* AlFeCo₂ (Cmcm, no. 63): PBE+D2 magnetic moment 1.2 μB/atom [observed: AlFeCo2 (Heusler, Fm-3m): saturation moment per atom = 1.3 μB]
* Pt₂TaTe₆ (C2/m, no. 12): r2SCAN+D3(BJ) volume per atom 27 Å^3/atom
* B₂NP (P6̄m2, no. 187), lattice parameters set to B₂NAs values: LDA (remark: doubtful) C44 23.09 GPa, isotropic Poisson ratio (VRH) 0.340
* CuAu-ordered InGaSb2 (P-4m2), +1.6% uniaxial strain along [100]: PBEsol c lattice constant 6.286 Å, theoretical density 5.593 g/cm³, ⟨d_NN⟩ 2.711 Å, shortest Ga–neighbor distance in the first coordination shell 2.676 Å, maximum first-shell Ga–neighbour separation r_max 2.690 Å, mean lateral strain ε_lat -0.435 %
* Cr₂As (P4/nmm, no. 129), +2% equibiaxial strain in (001): LDA magnetic moment 0.0 μB/atom
* Ru₂TiCrO₈ (P2/m, no. 10): PBE (remark: doubtful) DOS near E_F (about ±0.4 eV) 0.759 states/eV per atom
* ScGe₂SbSe₅ (P3m1, no. 156), -2.25% equibiaxial strain in (0001): r2SCANh calculated energy gap 0.7 eV
* Ti₂ZrHfSi₄ (Pm, no. 6): SevenNet-l3i5 (machine-learned potential) K_0 146 GPa